First-principles data

PBEsol on HSE06 geometries predicts that Rh_Mg in rock-salt magnesia (charge +2, spin 1/2, about D4h symmetry, nucleus: O with 6 Mg at 2.05 to 2.13 Å, 4.68 Å from the atom with the most spin, mean of 8 alike) has a ¹⁷O Fermi contact term of -0.22 MHz, a ¹⁷O dipolar hyperfine coupling T (A∥ = a_iso + 2T) of -0.62 MHz, a ¹⁷O nuclear quadrupole coupling e²Qq/h of -0.33 MHz and a site spin magnetisation (Voronoi-cell integration) of 0.003 electrons. CCSD(T) with measured sublimation enthalpies and rev-vdW-DF2's formation energy of the solid predicts that the growth of solid Ti5Si3 from vapor-phase reactants (5 TiI4 + 30 SiH2Cl2 → Ti5Si3 + 20 SiCl3I↑ + 16 H2↑ + 7 SiH4↑) has an enthalpy change of the reaction at 298 K of 1.27 eV. r²SCAN with semicore states predicts that an O atom (bonded to 4 In and 1 Ga at 2.09 to 2.54 Å) in amorphous oxide with a metal composition of In:Ga:Zn = 4:1:1 (pristine, quenched model 5) (remark: such values missed their lab check; a learned potential made the glass) has a ¹⁷O quadrupolar coupling constant C_Q of -2.06 MHz. r²SCAN+rVV10 gives the band of the bend of OH bonded to Ga and In (the highest in wavenumber of 4 such; one mode per cell) at the reacting site before the step O-H* + WF6 → O-WF5* + HF on a-InGaZnO4 terminated by OH at an areal density of 6.9 nm⁻² (1.2 nm² surface cell) (remark: not checked against measurements; one small patch, and a learned potential made the glass) an IR intensity per cell with the field normal to the surface of 8.3 km/mol.